{"formula": "LiSr₂CuO₄ (lithium strontium copper oxide)", "sg": "#123", "xc": "MACE-MPA-0 (machine-learned potential)", "volume [Å3/atom]": 14}